DFT results

| Crystal | Space group | Theory | Magnetic moment per atom [μ_B/atom] |
|---|---|---|---|
| NbCo10B3 | Fm-3m | r2SCAN meta-GGA | 0.8 |
| BaLa4 | I4/mmm | r2SCAN meta-GGA | 0.0 |
| Sc4FeAg | C2/c | r2SCAN meta-GGA | 0.0 |
| Ce4SbTe3 | I4/mmm | r2SCAN+rVV10 | 0.6 |
| Fe2OF3 | Amm2 | r2SCAN+U | 0.2 |
| Ta2WMn | Fm-3m | r2SCAN meta-GGA | 0.2 |
| MnPd8Zn2 | C2/m | r2SCAN meta-GGA | 0.0 |
| CuAuF6 | R-3 | r2SCAN meta-GGA | 0.0 |